Calculated properties

When the reaction O-H* + RuO4 → O-RuO3(OH)* at a full inhibitor layer of (dimethylamino)dimethyl(octyl)silane (bound by SiMe2(nOct)(NMe2) + H* → SiC10H23* + C2H7N; 2.8 per nm²) on amorphous SiO$_2$ with 4.1 OH/nm² (surface cell area 1.45 nm², p = 10 Pa) is calculated with transition-state theory on rev-vdW-DF2//r²SCAN+rVV10 (remark: not checked against measurements; an unconfirmed saddle; one patch of a glass that a learned potential made; the slab has a lower form; with estimated vibrations), the log10 of the rate constant of the reaction from the adsorbed state in s⁻¹ (250 °C) is -6.4.

When the reaction O-[C3H9Si]* + HfI4 → O-HfI3* + [C3H9Si]I at a full inhibitor layer of (dimethylamino)trimethylsilane (bound by SiMe3(NMe2) + H* → SiC3H9* + C2H7N; 2.5 per nm²) on amorphous HfO$_2$ with 6.7 OH/nm² (surface cell area 1.19 nm², p = 10 Pa) is calculated with transition-state theory on HSE06-D3(BJ)//r²SCAN+rVV10 (remark: not checked against measurements; one patch of a glass that a learned potential made; with estimated vibrations), the log10 of the rate constant of the reaction from the adsorbed state in s⁻¹ (250 °C) is -9.7.

We ran transition-state theory on optB88-vdW//r²SCAN+rVV10 on the reaction WF6 → WF5* + F* at a full inhibitor layer of bis(dimethylamino)dimethylsilane (bound by SiMe2(NMe2)2 → SiC4H12N* + C2H6N*; 1.3 per nm²) on W(110) (clean surface) (surface cell area 1.48 nm², p = 10 Pa) (remark: not checked against measurements; from a constrained structure, not a true saddle; the inhibitors move aside, over an unknown barrier; the top may be a constrained point on the way into the layer; with estimated vibrations) and found that its log10 of the rate constant of the reaction from the adsorbed state in s⁻¹ (400 °C) is 7.3.

We ran transition-state theory on rev-vdW-DF2//r²SCAN+rVV10 on the reaction MoF6 → MoF5* + F* at a full inhibitor layer of acetylacetone (enol) (bound by Hacac → C5H7O2* + ½ H2; 3.4 per nm²) on clean TiN(100) (surface cell area 1.78 nm², p = 10 Pa) (remark: not checked against measurements; each molecule is taken to wait as the bound ion; from a constrained structure, not a true saddle; its electronic state is in doubt; the adsorbed precursor is ionized, so this holds only at about one per cell; the top may be a constrained point on the way into the layer; with estimated vibrations) and found that its log10 of the rate constant of the reaction from the adsorbed state in s⁻¹ (400 °C) is -2.7.

We ran transition-state theory on rev-vdW-DF2//r²SCAN+rVV10 on the reaction O-[C3H9Si]* + InCp → O-In* + [C3H9Si]C5H5 (InCp = (cyclopentadienyl)indium) at a full inhibitor layer of (dimethylamino)trimethylsilane (bound by SiMe3(NMe2) + H* → SiC3H9* + C2H7N; 2.7 per nm²) on amorphous Al2O3 with 7.2 OH per nm² (1.11 nm² cell, gas at 10 Pa) (remark: not checked against measurements; an unconfirmed saddle; one patch of a glass that a learned potential made; the slab has a lower form; with estimated vibrations) and found that its log10 of the rate constant of the reaction from the adsorbed state in s⁻¹ (250 °C) is -9.8.

When the reaction Si3H8 → SiH(SiH3)2* + H* (opening one of the surface's Si-Si bonds) on Si(110) covered by a monolayer of hydrogen (one atom bound to each uppermost Si) (surface cell area 1.25 nm², p = 10 Pa) is calculated with transition-state theory on optB88-vdW//r²SCAN+rVV10 (remark: r2SCAN+rVV10 missed its lab check on sticking probabilities; with estimated vibrations), the log10 of the rate constant of the reaction from the adsorbed state in s⁻¹ (250 °C) is -11.9.

When the reaction Ru(acac)3 → Ru(acac)2* + acac* (Ru(acac)3 = tris(acetylacetonato)ruthenium) at a full inhibitor layer of (dimethylamino)trimethylsilane (bound by SiMe3(NMe2) → SiC5H14N* + ½ H2; 1.9 per nm²) on Ru(0001) (clean surface) (surface cell area 1.57 nm², p = 10 Pa) is calculated with transition-state theory on optB88-vdW//r²SCAN+rVV10 (remark: not checked against measurements; from a constrained structure, not a true saddle; the inhibitors move aside, over an unknown barrier; with estimated vibrations), the log10 of the rate constant of the reaction from the adsorbed state in s⁻¹ (250 °C) is -28.0.

When the reaction HfCl4 → HfCl3* + Cl* at a full inhibitor layer of imidazole (bound by imidazole → C3H3N2* + ½ H2; 6.1 per nm²), less one molecule per cell, on Cu(111) (clean surface) (surface cell area 1.48 nm², p = 10 Pa) is calculated with transition-state theory on optB88-vdW//r²SCAN+rVV10 (remark: not checked against measurements; with estimated vibrations), the log10 of the rate constant of the reaction from the adsorbed state in s⁻¹ (250 °C) is -1.8.